Computed values

Formula, Case, Theory, Remark, Result
Nb on Ti's site in amorphous TiSi, mean over sites, DFT (r2SCAN), not checked against measurements; a learned potential made the glass, site-substitution energy against elemental bulk Nb and Ti 0.29 eV
Sn substituted for one Ti atom 4.2 Å below the TiN(100) surface, -, rev-vdW-DF2, this method missed its lab check on pure metals, "energy change on replacing one titanium atom with tin (source: solid α-tin, sink: solid titanium) 7.05 eV"